1. trigonal Ga1 Sc3 Zn2 [P-3m1, No. 164], (11-20) facet, thickness t = 7.0 Å: BEEF-vdW work function 4.05 eV
2. monoclinic Ca4 Rh2 Zn3 [C2/m, No. 12]: r²SCAN minimum interatomic distance 2.522 angstrom
3. ScIrCoB2 [I-4m2], neutral Ir-on-Co antisite, 25-atom cell, from the pure elements: MS-B86bl (remark: doubtful: it includes the strain energy of another functional's geometry) defect formation energy -0.01 eV
4. rhombohedral N4 Nb1 Zr3 [R-3m, No. 166], (11-20) facet, thickness t = 8.0 Å: optB88-vdW calculated bandgap energy 0.00 eV
5. orthorhombic B1 S3 Y4 [Cmmm, No. 65]: r²SCAN+SOC ΔEf -1.92 eV/atom
6. orthorhombic H2 O2 Sr1 [Pnma, No. 62], calcium substitutional on strontium, 1/8 substitution: HSE06 a-axis length 9.996 angstrom, b 3.897 angstrom, unit cell dimension c 6.025 angstrom, mean distance between the dopant and its 11 nearest neighbours 2.576 angstrom, change in average atomic volume -1.081 %
7. monoclinic Cd3 Cl2 O2 [P21/c, No. 14], (001) facet, thickness t = 8.9 Å: r²SCAN+D4 ionization potential (IP) 6.66 eV
8. tetragonal Pt1 Si1 Zr4 [P4/mcc, No. 124], tantalum substitutional on zirconium, 6.25% Ta doping: r²SCAN+SOC electronic density of states near the Fermi level (within about 0.4 eV) 0.870 states/eV per atom
9. orthorhombic silicon disulfide [Ibam, No. 72], lead substitutional on silicon, 10% Pb doping: HSE06+D3 calculated largest energy gap near the Fermi level 2.384 eV, calculated energy gap between occupied and unoccupied states 2.384 eV
10. orthorhombic Ag5 Cu1 Sc6 [Immm, No. 71], neutral silver antisite on the scandium site (next to 7 Ag, 1 Cu and 6 Sc), 24 atoms per supercell, pure elements as reference: HSE06 (remark: doubtful: it includes the strain energy of another functional's geometry) defect formation energy 0.67 eV
11. cubic Co2 Nb1 [Fd-3m, No. 227], scandium substitutional on niobium, 1/8 substitution: AM05 (remark: doubtful) M_tot per cell 2.85 μ_B, largest local spin magnetic moment μ_spin 0.188 μ_B
12. LiVN2 [I-42d], Sn substituting for V, 1 in 10: DD-RSH-CAM M_tot per cell 1 μ_B, largest local spin magnetic moment μ_spin 0.126 μ_B
13. MgHfBi, (100) film, about 11 Å thick ({110} on the underlying tetragonal axes): HSE06 electronic density of states near the Fermi level (within about 0.2 eV) 0.336 states/eV per atom
14. orthorhombic Cd1 O2 Sn1 [Pmm2, No. 25], neutral vacant cadmium site (site 1 of 2), 24 atoms per supercell, pure elements as reference: rev-vdW-DF2 (remark: doubtful: a label or description may not fit the structure that was computed) defect formation energy 2.44 eV
15. Co3CuS8 [R-3], Al substituting for Co, 1 in 6: HSE06 M_tot per cell 4 μ_B, largest local spin magnetic moment μ_spin 1.077 μ_B
16. rhombohedral Cu2 La1 Ni1 [R3m, No. 160], (11-20) facet, thickness t = 4.1 Å: LDA calculated bandgap energy 0.00 eV
17. triclinic Hg2 Mg1 S1 Te2 [P1, No. 1]: r²SCAN average volume per atom 31.3 Å³/atom
18. trigonal Au3 Cu4 In1 Sn8 [P3m1, No. 156], neutral vacant copper site (site 2 of 4), 48-atom host supercell: r²SCAN+D3(BJ)-ATM electronic density of states near the Fermi level (within about 0.4 eV) 0.397 states/eV per atom
19. Ti4CrN4 [I4/m]: LDA magnetic moment per atom 0.04 μ_B/atom
20. niobium monoxide, film, in (110) orientation,, ca. 10 Å thick: LDA work function 3.43 eV
21. trigonal ordered ZnSe0.375Te0.625 [P3m1, No. 156], chlorine substitutional on selenium (site 3 of 3), 1/9 substitution: GGA-PBEsol a-axis length 4.195 angstrom, unit cell dimension c 27.30 angstrom, change in average atomic volume 0.799 %
22. orthorhombic As1 Co1 Cu1 Lu1 P1 [C2221, No. 20]: SOGGA (remark: doubtful: it includes the strain energy of another functional's geometry) ΔEf -0.71 eV/atom
23. RbLi2YCl6 [R-3]: HSE06 calculated bandgap energy 6.75 eV
24. tetragonal Al2 Co1 Cu1 Rh2 Ti2 [P-4m2, No. 115], gallium substitutional on aluminum, 1/8 substitution: r²SCAN energy of substitution 0.46 eV
25. triclinic Al2 Mo1 Nb1 Ti1 [P-1, No. 2]: r²SCAN mass density 5.987 g/cm³, mean nearest-neighbour distance 2.657 angstrom, a-axis length 5.293 angstrom, b 5.299 angstrom, unit cell dimension c 6.906 angstrom, mean Ti–neighbor distance (14 nearest neighbors) 2.944 angstrom
26. rhombohedral Ir4 S3 Sb4 Se1 [R3, No. 146]: GGA-PBEsol average volume per atom 18.6 Å³/atom
27. tetragonal Ag1 O4 V1 Zn1 [I-4, No. 82], (100) facet, thickness t = 7.6 Å: r²SCAN ionization potential (IP) 7.11 eV
28. tetragonal Ni4 Pd1 [I4/m, No. 87], (110) facet, thickness t = 4.0 Å: HSE03 calculated bandgap energy 0.00 eV
29. IrAl3 [P63/mmc]: vdW-DF2 electronic density of states near the Fermi level (within about 0.4 eV) 0.209 states/eV per atom
30. orthorhombic Al3 Co3 Li3 Nb2 Ta1 [Imm2, No. 44]: HSE06 Debye temperature from elastic constants 559.1 K
31. orthorhombic Co2 Hf3 Rh1 [Cmmm, No. 65], (010) facet, thickness t = 13.4 Å: r²SCAN electronic density of states near the Fermi level (within about 0.2 eV) 0.819 states/eV per atom
32. orthorhombic Ag1 Al1 S1 Te1 [I212121, No. 24]: GGA-PBEsol (remark: doubtful: two programs disagree under PBEsol) average volume per atom 24.9 Å³/atom